Simulation summary

formula & symmetry & system & method & remark & result \\
\hline
Ge1 O8 Sn1 Ti2 & R3m & - & WC & doubtful & hole conductivity effective mass (directional harmonic mean) 2.452 mₑ \\
hafnium platinum sulfide HfPtS$_4$ & P2/m & 2D sheet, thickness 1 layer & PBE+D3(BJ) & doubtful: the cell's symmetry or starting geometry may have kept it from a lower structure & hole conductivity effective mass (directional harmonic mean) 0.695 mₑ \\
As1 Ga2 In3 P4 & R3m & - & GGA-PBE & - & hole conductivity effective mass (directional harmonic mean) 0.082 mₑ; shear modulus (VRH average) 35.20 GPa; VRH Young's modulus 88.73 GPa; stiffness matrix element C11 113.4 GPa; stiffness matrix element C12 37.66 GPa \\
Mg4SnSiO8 & F-43m & - & PBE+D3 & doubtful & hole conductivity effective mass (directional harmonic mean) 3.464 mₑ \\
scandium aluminum indium nitride Sc$_3$AlIn$_2$N$_6$ & C2/m & - & r²SCAN & - & hole conductivity effective mass (directional harmonic mean) 0.691 mₑ; enthalpy of mixing ΔH$_{mix}$ from the C2/m end members ScInN$_2$ and ScAlN$_2$ 15.74 meV atom⁻¹ \\
tin oxide SnO & Pmn2$_1$ & 2D sheet, thickness 1 layer & r²SCAN+rVV10 & - & hole conductivity effective mass (directional harmonic mean) 0.963 mₑ \\
ordered CdBr$_{0.5}$Cl$_{1.5}$ & Fmm2 & - & RPBE+D3 & doubtful & hole conductivity effective mass (directional harmonic mean) 1.287 mₑ \\
Cs2Pb2I3ClBr2 & Fmmm & - & GGA-PBEsol & - & hole conductivity effective mass (directional harmonic mean) 0.133 mₑ \\
S2 Se2 Si1 Sn1 & C2 & - & GLLB-SC & - & hole conductivity effective mass (directional harmonic mean) 0.728 mₑ \\
Ge2 Sb4 Se3 Te5 & Cm & 2D sheet, thickness 1 layer & rev-vdW-DF2 & - & hole conductivity effective mass (directional harmonic mean) 0.396 mₑ \\
Bi4O4I3Br & Pm & - & r²SCAN & - & hole conductivity effective mass (directional harmonic mean) 0.896 mₑ; maximum phonon frequency at Γ (simulation cell) 506.1 cm^-1; enthalpy of mixing ΔH$_{mix}$ from the Pnma end members BiOBr and BiOI 6.827 meV atom⁻¹ \\
P2 S3 & C2/m & - & r²SCAN+D4 & doubtful: the gap is so narrow that the bands may be inverted & hole conductivity effective mass (directional harmonic mean) 0.522 mₑ \\
indium gallium selenide In$_2$GaSe$_3$ & Cm & - & PBE+D3(BJ) & - & hole conductivity effective mass (directional harmonic mean) 0.133 mₑ \\
A-type Y$_2$O$_3$ & P$\bar{3}$m1 & - & AM05 & - & hole conductivity effective mass (directional harmonic mean) 0.889 mₑ \\
copper silver oxide Cu$_3$AgO$_2$ & R$\bar{3}$m & - & WC & - & hole conductivity effective mass (directional harmonic mean) 0.563 mₑ \\
Li2CdSiO4 & Pmn21 & - & LDA & - & hole conductivity effective mass (directional harmonic mean) 1.843 mₑ \\
Bi2 S3 Sc2 Te3 & Cm & - & PBE+D3(BJ) & - & hole conductivity effective mass (directional harmonic mean) 0.493 mₑ \\
GeSb2SeTe3 & R3m & - & LDA & doubtful: the gap is so narrow that the bands may be inverted & hole conductivity effective mass (directional harmonic mean) 0.074 mₑ \\
BiSbSeSTe & P2/m & - & PBE+D3(BJ) & - & hole conductivity effective mass (directional harmonic mean) 0.262 mₑ; enthalpy of mixing ΔH$_{mix}$ from the P2/m end members BiSbSe$_2$Te and BiSbS$_2$Te -0.533 meV atom⁻¹ \\
Hf4 S4 Se3 Te1 & P1 & - & LDA & - & hole conductivity effective mass (directional harmonic mean) 0.273 mₑ \\
ordered Ge$_{0.5}$Si$_{0.5}$O$_2$ & P2$_1$/c & - & GGA-PBEsol & - & hole conductivity effective mass (directional harmonic mean) 1.262 mₑ \\
Al4 As4 B1 Sb1 & Imm2 & - & PBE+D4 & - & hole conductivity effective mass (directional harmonic mean) 0.222 mₑ \\
B2Nb2S7O & Cm & - & GGA-PBEsol & doubtful: the gap is so narrow that the bands may be inverted & hole conductivity effective mass (directional harmonic mean) 0.412 mₑ \\
Y2InGa9N12 & P1 & - & r²SCAN & doubtful & hole conductivity effective mass (directional harmonic mean) 3.299 mₑ \\
YInGa4Al2N8 & Cm & - & GGA-PBE & doubtful & hole conductivity effective mass (directional harmonic mean) 1.924 mₑ \\
potassium rubidium tin oxide KRbSn$_2$O$_3$ & R$\bar{3}$m & - & revPBE & - & hole conductivity effective mass (directional harmonic mean) 0.261 mₑ \\
potassium sodium manganese chloride K$_4$Na$_2$MnCl$_8$ & I4/mmm & - & GGA-PBEsol & doubtful & hole conductivity effective mass (directional harmonic mean) 7.710 mₑ \\
lead iodide PbI$_2$ & Cmce & - & LDA & - & hole conductivity effective mass (directional harmonic mean) 0.785 mₑ \\
Ge2 S1 Se3 Sn2 & Pm & - & GLLB-SC & - & hole conductivity effective mass (directional harmonic mean) 0.483 mₑ \\
indium gallium aluminum oxide InGa$_2$AlO$_6$ & Cm & - & GGA-PBEsol & - & hole conductivity effective mass (directional harmonic mean) 2.842 mₑ; maximum phonon frequency at Γ (simulation cell) 728.1 cm^-1 \\
Al₂GaInO₆ & Cm & - & GGA-PBEsol & - & hole conductivity effective mass (directional harmonic mean) 3.485 mₑ; enthalpy of mixing ΔH$_{mix}$ from the C2/m end members GaAlO$_3$ and InAlO$_3$ 21.17 meV atom⁻¹ \\
Ga2Al3AsSb4 & R3m & - & PBEsol+D3 & - & hole conductivity effective mass (directional harmonic mean) 0.114 mₑ \\